| compound | case | functional | remark | standard deviation of the formation energy over sites, charge state +1 [eV] |
|---|---|---|---|---|
| F on O's site in amorphous InGaZnO4 of low density (4.75 g/cm³) | Fermi level at the conduction band minimum, against ½F2 and ½O2 | r2SCAN | a learned potential made the glass; not checked against measurements | 0.27 |